At the HSEsol level, Zn4TeSe3 in R3m shows a volume of 23.7 Å³ per atom.
According to r2SCAN+rVV10, NiGeSb in Pbca has a formation energy of -0.16 eV per atom.
According to Boltzmann equation in the hybrid HSE06, Ba3GaN3 in P63/m has a share of the lattice thermal conductivity that is tunnelling between modes at 300 K by the Boltzmann equation in HSE06 of 10.95 %, a ratio of the best direction's lattice thermal conductivity to the worst's at 300 K by the Boltzmann equation in HSE06 of 1.86, a lattice thermal conductivity in its worst direction at 300 K by the Boltzmann equation in HSE06 of 1.71 W/(m K), a mean width of the phonons, as a share of their frequency, at 300 K by the Boltzmann equation in HSE06 of 3.40 % and a mean lattice thermal conductivity in HSE06 at 300 K of 2.2 W/(m K).
At the HSE06, on the structure from r2SCAN level, CaFe2O4-type BaGd2O4 shows an electronic permittivity of 3.95.
According to r2SCAN+U, CuMnO2 in C2/m (gap: HSE06, wavelength: 589, thickness: 50) has a theoretical Kane energy of the transition across the least direct gap of 0.25 eV.
According to r2SCAN, from the optical spectrum, Fe4AlSi3 in P4/mmm has a plasma energy of the free electrons of 4.65 eV.
According to r²SCAN, Zr4RhGa in P4/mcc has a formation energy of -0.54 eV per atom.
At the r²SCAN level, Rh3CdB in Pm-3m shows a density of 10.35 g/cm³, an energy above competing phases of 57 meV/atom, a cohesive energy of 4.95 eV/atom and a states at Fermi level of 0.82 per eV per atom.
At the r²SCAN level, CoHf6N4 in Cmcm shows a volume of 13.3 Å³ per atom.
At the r2SCAN+rVV10 level, the Cu2GeSe4(112) surface in I-42m shows a surface energy of 0.59 J/m².
At the r²SCAN level, KHf3Te6 in C2/m shows a volume of 37.0 Å³ per atom.
At the r²SCAN level, ordered In2Se0.5S2.5 in Pmmn shows a depth of absorption at 30.4 nm by TDDFT of 41.8 nm, a depth of absorption at 58.4 nm by TDDFT of 18.5 nm, a reflectance at 30.4 nm by TDDFT of 0.14 % and a reflectance at 58.4 nm by TDDFT of 4.4 %.
At the r²SCAN level, Lu2TiO5 in Ama2 shows a formation energy of -3.63 eV per atom.
At the r²SCAN level, the (20-21) surface of YCo3Ga2 in P6/mmm shows a work function of 4.24 eV.
According to r²SCAN, TlV3O8 in P21/m has a Debye mean of the sound speeds of 1.77 km/s, a highest sound speed in any direction of 4.55 km/s, a lowest sound speed in any direction of 0.66 km/s, an acoustic impedance of a polycrystal of 16.0 MRayl and a least lattice thermal conductivity at 300 K by Cahill's model of 0.63 W/(m K).
At the r²SCAN level, MgZnTi2O6 in R3 shows a net magnetic moment of 0.00 μB per atom.
At the r2SCAN+rVV10 level, ZnIn4P4S in R3m shows a bulk modulus of 70 GPa.
According to r²SCAN, fluoborite (Mg3(BO3)F3) has a density of 3.02 g/cm³, an energy above competing phases of -21 meV/atom and a cohesive energy of 5.59 eV/atom. In experiments on it, the density is 2.98 g/cm³ (fluoborite, natural mineral).
According to r²SCAN, the zinc-blende Sn0.5Ge0.5(100) surface has a surface energy of 0.84 J/m².
According to HSE, Ga2SiTe in P-4m2 has a theoretical band gap of 0.86 eV.
According to r²SCAN, HfNb2C3 in I4/mmm has a net magnetic moment of 0.00 μB per atom.
At the HSE level, Cd3SbCl3 in Pm (carriers: both) shows a least vertical distance from the electrons' band to the next, near its edge, in HSE06 of 0.85 eV, a least vertical distance from the electrons' band to the next, near its edge, in HSE06, up to 5 eV of 0.85 eV, a hole mass in HSE06, in the lightest direction of 0.13 mₑ, a hole mass in HSE06, in the heaviest direction of 3.38 mₑ, a density-of-states mass of the holes in HSE06 of 0.88 mₑ and an assured density-of-states mass of the holes in HSE06 of 0.88 mₑ.
According to r²SCAN, the orthorhombic NiGe(101) surface in Pnma (non-spin-polarized) has a work function of 4.94 eV.
According to r2SCAN+rVV10, BaCdSe2 in Pnma has a formation energy of -1.56 eV per atom.